wurtzite AlN, Mg–Ti defect pair (Mg_Al–Ti_Al), charge +1, spin 1/2, about Cs symmetry, nucleus: Al with 4 N at 1.87 to 1.91 Å, 1.91 Å from the atom with the most spin, mean of 2 alike by r2SCAN on HSE06 geometries => ²⁷Al CQ 5.09 MHz, site spin magnetisation (Voronoi-cell integration) -0.004 electrons
α-Al2O3 (space group R-3c), Os on Al's site, charge -2, spin 1/2, about C1 symmetry, nucleus: Al with 6 O at 1.79 to 2.15 Å, 2.59 Å from the atom with the most spin by DD-PBE0 on HSE06 geometries (remark: this charge is never the stable one) => ²⁷Al CQ -3.50 MHz, site spin magnetisation (Voronoi-cell integration) 0.021 electrons